DFT results

Q: What does an independent-particle absorption spectrum (r2SCAN, shifted to G0W0's gap) give for CaLi2O2 (P-3m1) (gap: G0W0, wavelength: 193, thickness: 500)?
A: The calculated height of the onset of absorption above the band gap is 0.01 eV, the refractive index at 193 nm is 1.93 and the birefringence at 193 nm is 0.011.

Q: What does an independent-particle absorption spectrum (r2SCAN, shifted to HSE06's gap) give for double perovskite Ca3TeO6 (gap: HSE06, wavelength: 589, thickness: 500)?
A: The calculated height of the onset of absorption above the band gap is 0.51 eV, the spread of the onset of absorption between polarisations is 0.06 eV, the absorption coefficient at 589 nm is 0.00 per μm, the limiting solar efficiency of a film 500 nm thick is 0.0 %, the refractive index at 589 nm is 1.84 and the birefringence at 589 nm is 0.018.